First-principles data

Task: estimate the r²SCAN+rVV10 result for RaF2(111) covered by LaMg3(111) (remark: this method failed a lab check: work of separation).
Answer: work of separation (WoS) 0.77 J/m²

Q: What does r²SCAN+rVV10 give for BaNiF6(11-20) covered by CaAgAs(0001)?
A: The work of separation (WoS) is 2.20 J/m², the shortest interfacial contact distance is 2.08 Å and the potential step due to the interface dipole is -4.39 eV.

Task: estimate the r²SCAN+rVV10 result for Pb(111) deposited on rutile-type TiO2(101) (remark: this method failed a lab check: a work of adhesion's change between two substrates).
Answer: interfacial cleavage energy 0.46 J/m², adhesion work (no more than twice the surface energy of the metal) 0.46 J/m² and contact angle θ 91 °

Q: What does r²SCAN+rVV10 give for Mg(0001) on CoSi2(111) (fluorite structure) (remark: this method failed its lab check)?
A: The interfacial cleavage energy is 2.21 J/m², the adhesion work (no more than twice the surface energy of the metal) is 1.33 J/m² and the contact angle θ is 0 °.

Task: estimate the r²SCAN+rVV10 result for P-4m2 Ga2AsP(100) [zincblende (110)] on P-4m2 AlInP2(112) [zincblende (110)], fit 3.
Answer: interfacial separation energy per unit area 2.00 J/m², shortest interfacial contact distance 2.36 Å and interface dipole barrier 0.12 eV

Task: estimate the r²SCAN+rVV10 result for Cu3NbSe4(110) covered by As(0001) (remark: this method failed a lab check: work of separation).
Answer: work of separation (WoS) 0.47 J/m²

Q: What does r²SCAN+rVV10 give for I4/mmm In(001) on Pca21 HfO2(100) (remark: this method failed a lab check: work of separation)?
A: The work of separation (WoS) is 0.48 J/m².

Task: estimate the r²SCAN+rVV10 result for P63/mmc YSF(10-10) on Pm-3m KMgF3(110).
Answer: work of separation (WoS) 0.71 J/m², shortest interfacial contact distance 1.87 Å and potential step due to the interface dipole 1.37 eV

Task: estimate the r²SCAN+rVV10 result for RbI(100) covered by Pt2Si(100) (remark: this method failed a lab check: work of separation).
Answer: work of separation (WoS) 0.45 J/m²

Q: What does r²SCAN+rVV10 give for Immm CsO(010) on R-3m Bi2Te3(0001)?
A: The work of separation (WoS) is 0.38 J/m², the shortest interfacial contact distance is 3.60 Å and the potential step due to the interface dipole is -1.90 eV.

Task: estimate the r²SCAN+rVV10 result for CaF2(111) covered by Pm(0001) (remark: this method failed a lab check: work of separation).
Answer: work of separation (WoS) 0.80 J/m²

Q: What does r²SCAN+rVV10 give for BaZnF4(110) covered by Ag3Sn(100) (remark: this method failed a lab check: work of separation)?
A: The work of separation (WoS) is 0.42 J/m².

Task: estimate the r²SCAN+rVV10 result for GaSb(110) covered by NiMnSb(110) (remark: this method failed a lab check: work of separation).
Answer: work of separation (WoS) 1.82 J/m²

Q: What does r²SCAN+rVV10 give for rhombohedral LaAlO3(11-20) covered by HoMg(110) (remark: this method failed a lab check: work of separation)?
A: The work of separation (WoS) is 2.64 J/m².

Task: estimate the r²SCAN+rVV10 result for Bi4Ge3O12(100) covered by Sr4P2O(001).
Answer: work of separation (WoS) 1.60 J/m², shortest interfacial contact distance 2.24 Å and potential step due to the interface dipole -2.09 eV

Task: estimate the r²SCAN+rVV10 result for HfS2(0001) covered by Gd2O3(110).
Answer: work of separation (WoS) 0.42 J/m², shortest interfacial contact distance 2.88 Å and potential step due to the interface dipole -0.49 eV